Simulation summary

- cyclo[C(CHCH)CHCHCHCHCH]_ad + O_ad → cyclo[C(CHC)CHCHCHCHCH]_ad + OH_ad on the (111) surface of Mo: optB88-vdW//rev-vdW-DF2 (remark: not checked against measurements) reaction energy with each species adsorbed separately 0.01 eV